Calculated properties

Crystal, Space group, Functional, Remark, Energy of mixing from Cs2Li2TiTe4 and Cs2Ag2TiTe4 in the C222 structure [meV/atom]
Cs4Li3AgTi2Te8, C2, DFT-LDA, doubtful: it includes the strain energy of another functional's geometry, 0.098